Calculated properties

| compound | symmetry | case | theory | result |
|---|---|---|---|---|
| AlAs0.969N0.031 | F-43m | random solid solution | r²SCAN | mean nearest neighbour distances (Al–As) 2.46 Å; mean nearest neighbour distances (Al–N) 2.01 Å |
| (Sc0.75In0.25)2Si2O7 | C2/m | random solid solution | r²SCAN | mean nearest neighbour distances (Sc–O) 2.13 Å; mean nearest neighbour distances (In–O) 2.17 Å |
| Mn3Ni0.25Cu0.75N | Pm-3m | random solid solution | r²SCAN | mean nearest neighbour distances (Mn–Ni) 2.74 Å; mean nearest neighbour distances (Mn–Cu) 2.78 Å |
| Bi2Te0.333Se2.667 | R-3m | random alloy | r2SCAN+rVV10 | mean nearest neighbour distances (Bi–Te) 3.12 Å; mean nearest neighbour distances (Bi–Se) 2.97 Å |
| MnPd0.25Ni0.75 | P4/mmm | random alloy | r²SCAN | mean nearest neighbour distances (Mn–Pd) 2.63 Å; mean nearest neighbour distances (Mn–Ni) 2.58 Å; mean nearest neighbour distances (Pd–Pd) 2.74 Å; mean nearest neighbour distances (Pd–Ni) 2.69 Å; mean nearest neighbour distances (Ni–Ni) 2.65 Å |
| Ti1.5Ta1.5AlC2 | P63/mmc | random solid solution | r²SCAN | mean nearest neighbour distances (Ti–C) 2.15 Å; mean nearest neighbour distances (Ta–C) 2.18 Å |
| Sn0.619Cr0.381Se2 | P-3m1 | random alloy | r2SCAN+rVV10 | mean nearest neighbour distances (Sn–Se) 2.70 Å; mean nearest neighbour distances (Cr–Se) 2.54 Å |
| ZnGe0.875Si0.125P2 | I-42d | random alloy | r²SCAN | mean nearest neighbour distances (Ge–P) 2.33 Å; mean nearest neighbour distances (Si–P) 2.27 Å |
| La0.875Y0.125VO4 | I41/amd | random solid solution | r²SCAN | mean nearest neighbour distances (La–O) 2.51 Å; mean nearest neighbour distances (Y–O) 2.41 Å |
| Al0.733Mn0.267As | F-43m | random alloy | r²SCAN | mean nearest neighbour distances (Al–As) 2.46 Å; mean nearest neighbour distances (Mn–As) 2.48 Å |
| Co0.25Mg0.75CrO4 | Cmcm | random alloy | r2SCAN+U | mean nearest neighbour distances (Co–O) 2.08 Å; mean nearest neighbour distances (Mg–O) 2.09 Å |
| Y3Ru0.75Rh0.25 | Pnma | random solid solution | r²SCAN | mean nearest neighbour distances (Y–Ru) 2.95 Å; mean nearest neighbour distances (Y–Rh) 2.97 Å |